DFT results

crystal  symmetry  theory  result
V₆MnSi  Pm3̄  r2SCAN meta-GGA  V/N 12.8 Å³ per atom
Li₂NpMo₂O₁₀  P1̄  r2SCAN meta-GGA  computed minimum direct band gap 1.44 eV; computed Eg (with SOC) 1.11 eV